DFT results

crystal & symmetry & method & result \\
\hline
Ba$_{2}$Ac$_{3}$As$_{2}$S$_{3}$ & I4/mmm & DFT-r2SCAN & calculated density 6.20 g/cm3; energy above the convex hull of competing phases 22 meV atom⁻¹; E$_{coh}$ per atom 5.07 eV per atom; D(E$_{F}$) 0.21 per eV per atom \\
CaCu16In8B7Se31Br & P1 & r²SCANh & calculated density 5.61 g/cm3; energy above the convex hull of competing phases 64 meV atom⁻¹ \\
HfTi$_{2}$Ir$_{5}$ & Cmmm & OFR2 & calculated density 17.00 g/cm3; D(E$_{F}$) 0.51 per eV per atom \\
Tm2Ru2Sn & P4/mbm & DFT-r2SCAN & calculated density 10.73 g/cm3; energy above the convex hull of competing phases 58 meV atom⁻¹; D(E$_{F}$) 0.38 per eV per atom \\